- PtSe2Br6 in P-1: r2SCAN + spin-orbit coupling valence-band spin-splitting energy 0.00 meV, α (VB spin splitting) 0.00 eV Å, conduction band spin-splitting energy 0.00 meV, SOC-induced spin-splitting parameter α (conduction band) 0.00 eV Å